DFT results

With r2SCAN+rVV10, we obtain for a Cl atom (in Cl3Hf; bonded to Hf) of the adsorbed product of the step O-H* + HfCl4 → O-HfCl3* + HCl on hydroxylated m-ZrO2(-111) slab with 4.5 bridge-bonded OH per nm² of surface (coverage 0.75 per nm²) (remark: the product may have lower forms) a r(Cl-Hf) of 2.38 Å and a perpendicular height above the outermost heavy atom of the adsorbate-free substrate of 2.7 Å.

Calculations on a Cl atom (bonded to Hf, and to Ta of the surface; one of 4 alike) of intact adsorbed HfCl4 on bare, distorted (100) surface of cubic TaN (coverage 0.65 per nm²) with r2SCAN+rVV10 (remark: the thin slab distorts; the surface is metastable, as it has a lower form) yield a r(Cl-Hf) of 2.51 Å, a bond length between adsorbate Cl and surface Ta of 2.58 Å and a perpendicular height above the outermost heavy atom of the adsorbate-free substrate of 1.9 Å.

Calculations on a Cl atom (in Cl2Hf; bonded to Hf, and to Zn of the surface; one of 2 alike) of the adsorbed product of the step HfCl3* → HfCl2* + Cl* (earlier: HfCl4 dissociates at its bond to Cl) on bare wurtzite ZnO(10-10) (coverage 0.75 per nm²) with r2SCAN+rVV10 (remark: the product may have lower forms) yield a r(Cl-Hf) of 2.56 Å, a bond length between adsorbate Cl and surface Zn of 2.37 Å and a perpendicular height above the outermost heavy atom of the adsorbate-free substrate of 1.9 Å.

With r2SCAN+rVV10, we obtain for a Cl atom (in Cl3Hf; bonded to Hf) of the adsorbed product of the step HfCl4 → HfCl3* + Cl* on bare Cu2O(111) (coverage 0.81 per nm²) (remark: another termination may be more stable; the surface is metastable, as it has a lower form; the product may have lower forms) a r(Cl-Hf) of 2.35 Å and a perpendicular height above the outermost heavy atom of the adsorbate-free substrate of 3.7 Å.

Calculations on a Cl atom (bonded to Hf) of intact adsorbed HfCl4 on bare Ru(0001) (coverage 0.99 per nm²) with r2SCAN+rVV10 yield a r(Cl-Hf) of 2.34 Å and a perpendicular height above the outermost heavy atom of the adsorbate-free substrate of 3.9 Å.

With r2SCAN+rVV10, we obtain for a Cl atom (bonded to Hf; accepting an H bond from O; one of 3 alike) of intact adsorbed HfCl4 on amorphous HfO2 with 6.7 OH per nm² (coverage 0.84 per nm²) (remark: one small patch, and a learned potential made the glass) a r(Cl-Hf) of 2.42 Å, a hydrogen-bond distance to the H of the donor O–H group of 2.24 Å and a perpendicular height above the outermost heavy atom of the adsorbate-free substrate of 0.6 Å.

With r2SCAN+rVV10, we obtain for a Cl atom (in Cl3H2HfO3Si; bonded to Hf; one of 3 alike) of the adsorbed product of the step Si-O-H* + HfCl4 → Si-O-HfCl3* + HCl (earlier: SiCl4 binds at O-H and loses Cl as HCl, then H2O replaces the grafted group's Cl with OH, releasing HCl (three times)) on silanol-terminated SiO2 (α-cristobalite, (101) face) with 4.9 single ≡Si–OH sites per nm² (coverage 0.61 per nm²) (remark: the product may have lower forms) a r(Cl-Hf) of 2.38 Å and a perpendicular height above the outermost heavy atom of the adsorbate-free substrate of 2.6 Å.

Calculations on a Cl atom (in Cl3Hf; bonded to Hf, and to 2 Mo of the surface) of the adsorbed product of the step HfCl4 → HfCl3* + Cl* on Mo(110)-(2×1) with 0.5 ML of O in threefold hollow sites (coverage 0.89 per nm²) with r2SCAN+rVV10 (remark: the product may have lower forms) yield a r(Cl-Hf) of 2.62 Å, a shortest Cl–Mo_surf bond distance of 2.61 Å, a max. Cl-Mo bond length (adsorbate-substrate) of 2.86 Å and a perpendicular height above the outermost heavy atom of the adsorbate-free substrate of 1.3 Å.

Calculations on a Cl atom (bonded to Hf, and to Co of the surface; one of 2 alike) of intact adsorbed HfCl4 on pristine cobalt (0001) substrate (coverage 1.19 per nm²) with r2SCAN+rVV10 yield a r(Cl-Hf) of 2.45 Å, a bond length between adsorbate Cl and surface Co of 2.53 Å and a perpendicular height above the outermost heavy atom of the adsorbate-free substrate of 2.7 Å.

Calculations on a Cl atom (bonded to Hf; one of 2 alike) of intact adsorbed HfCl4 on bare Si(100) in the p(2×2) buckled-dimer reconstruction (coverage 0.85 per nm²) with r2SCAN+rVV10 (remark: at best metastable, as a reacted form is lower) yield a r(Cl-Hf) of 2.32 Å and a perpendicular height above the outermost heavy atom of the adsorbate-free substrate of 3.6 Å.

Calculations on a Cl atom (bonded to Hf; one of 3 alike) of intact adsorbed HfCl4 on bare Ge(100) in the p(2×2) buckled-dimer reconstruction (coverage 0.78 per nm²) with r2SCAN+rVV10 yield a r(Cl-Hf) of 2.39 Å and a perpendicular height above the outermost heavy atom of the adsorbate-free substrate of 1.1 Å.

With r2SCAN+rVV10, we obtain for a Cl atom (in Cl3Hf; bonded to Hf, and to W of the surface; one of 2 alike) of the adsorbed product of the step HfCl4 → HfCl3* + Cl* on bare W(110) (coverage 0.88 per nm²) (remark: the product may have lower forms) a r(Cl-Hf) of 2.43 Å, a bond length between adsorbate Cl and surface W of 2.59 Å and a perpendicular height above the outermost heavy atom of the adsorbate-free substrate of 2.7 Å.

Calculations on a Cl atom (in Cl2Hf; bonded to Hf, and to Ti of the surface) of the adsorbed product of the step HfCl3* → HfCl2* + Cl* (earlier: HfCl4 dissociates at its bond to Cl) on clean anatase TiO2(101) (coverage 0.86 per nm²) with r2SCAN+rVV10 (remark: the product may have lower forms) yield a r(Cl-Hf) of 2.48 Å, a bond length between adsorbate Cl and surface Ti of 2.53 Å and a perpendicular height above the outermost heavy atom of the adsorbate-free substrate of 1.7 Å.

With r2SCAN+rVV10, we obtain for a Cl atom (bonded to Hf, and to Ti of the surface; one of 4 alike) of intact adsorbed HfCl4 on bare (100) face of TiN (coverage 0.86 per nm²) a r(Cl-Hf) of 2.45 Å, a bond length between adsorbate Cl and surface Ti of 2.61 Å and a perpendicular height above the outermost heavy atom of the adsorbate-free substrate of 2.5 Å.

With r2SCAN+rVV10, we obtain for a Cl atom (in Cl3Hf; bonded to Hf; one of 2 alike) of the adsorbed product of the step O-H* + HfCl4 → O-HfCl3* + HCl on hydroxylated β-Ga2O3(010) surface with 5.8 terminal and 5.8 bridging OH groups per nm² (coverage 0.73 per nm²) (remark: the product may have lower forms) a r(Cl-Hf) of 2.38 Å and a perpendicular height above the outermost heavy atom of the adsorbate-free substrate of 2.4 Å.

Calculations on a Cl atom (bonded to Hf, and to In of the surface) of intact adsorbed HfCl4 on clean surface of InGaZnO4 in the amorphous phase (coverage 0.86 per nm²) with r2SCAN+rVV10 (remark: one small patch, and a learned potential made the glass) yield a r(Cl-Hf) of 2.59 Å, a bond length between adsorbate Cl and surface In of 2.58 Å and a perpendicular height above the outermost heavy atom of the adsorbate-free substrate of 0.5 Å.